{"compound": "amorphous SiO2 with 4.1 OH per nm²", "system": "reaction O-H* + HfCl4 → O-HfCl3* + HCl at a full inhibitor layer of octylphosphonic acid (bound by OctPO3H2 + OH* → PC8H18O3* + H2O; 4.1 per nm²), less one molecule per cell,, 1.45 nm² cell, gas at 10 Pa", "method": "transition-state theory on rev-vdW-DF2//r2SCAN+rVV10", "remark": "not checked against measurements; from a constrained structure, not a true saddle; one patch of a glass that a learned potential made; the reference layer relaxed to a lower form; the slab has a lower form; the top may be a constrained point on the way into the layer; with estimated vibrations", "log10 of the rate constant of the reaction from the adsorbed state in s⁻¹ (250 °C)": 8.0}
{"compound": "amorphous HfO2 with 6.7 OH per nm²", "system": "reaction [C4H9S]* + ZrCl4 → Cl* + [C4H9S]ZrCl3 at a full inhibitor layer of butanethiol (bound by BuSH + OH* → C4H9S* + H2O; 3.3 per nm²), less one molecule per cell,, 1.19 nm² cell, gas at 10 Pa", "method": "transition-state theory on optB88-vdW//r2SCAN+rVV10", "remark": "not checked against measurements; from a constrained structure, not a true saddle; one patch of a glass that a learned potential made; with estimated vibrations", "log10 of the rate constant of the reaction from the adsorbed state in s⁻¹ (250 °C)": 6.8}
{"compound": "clean copper (111) surface", "system": "reaction [C4H9O3P]H* + HfI4 → [C4H9O3P]HfI3* + HI at a full inhibitor layer of butylphosphonic acid (bound by BuPO3H2 → PC4H10O3* + ½ H2; 5.4 per nm²), 1.48 nm² supercell, gas pressure 10 Pa", "method": "transition-state theory on rev-vdW-DF2//r2SCAN+rVV10", "remark": "not checked against measurements; from a constrained structure, not a true saddle; with estimated vibrations", "log10 of the rate constant of the reaction from the adsorbed state in s⁻¹ (250 °C)": -24.4}
{"compound": "bare TiN(100) surface", "system": "reaction [C6H5O]* + Ru(tmm)(CO)3 → [C6H5O]Ru(tmm)(CO)2* + CO (Ru(tmm)(CO)3 = tricarbonyl(trimethylenemethane)ruthenium) at a full inhibitor layer of phenol (bound by phenol → C6H5O* + ½ H2; 5.6 per nm²), 1.78 nm² supercell, gas pressure 10 Pa", "method": "transition-state theory on rev-vdW-DF2//r2SCAN+rVV10", "remark": "not checked against measurements; from a constrained structure, not a true saddle; other bonds change too; with estimated vibrations", "log10 of the rate constant of the reaction from the adsorbed state in s⁻¹ (250 °C)": -101.5}
{"compound": "clean tungsten (110) surface", "system": "reaction Al(iBu)3 → Al(iBu)2* + iBu* (Al(iBu)3 = triisobutylaluminium) at a full inhibitor layer of aniline (bound by aniline → C6H6N* + ½ H2; 2.7 per nm²), 1.48 nm² supercell, gas pressure 10 Pa", "method": "transition-state theory on optB88-vdW//r2SCAN+rVV10", "remark": "not checked against measurements; an unconfirmed saddle; with estimated vibrations", "log10 of the rate constant of the reaction from the adsorbed state in s⁻¹ (250 °C)": -18.6}
{"compound": "clean ruthenium (0001) surface", "system": "reaction HfCl4 → HfCl3* + Cl* at a full inhibitor layer of acetone (bound by acetone → C3H5O* + ½ H2; 4.4 per nm²), less one molecule per cell,, 1.57 nm² supercell, gas pressure 10 Pa", "method": "transition-state theory on optB88-vdW//r2SCAN+rVV10", "remark": "not checked against measurements; from a constrained structure, not a true saddle; the inhibitors move aside, over an unknown barrier; with estimated vibrations", "log10 of the rate constant of the reaction from the adsorbed state in s⁻¹ (250 °C)": 11.0, "log10 of the reverse rate constant in s⁻¹ (250 °C)": 11.3, "log10 of the forward rate per site in s⁻¹, ignoring the reverse reaction (250 °C)": 4.1}